rhombohedral InZnCuBa [R3m]; SevenNet-0 (machine-learned potential); volume per atom: 26.6 Å3/atom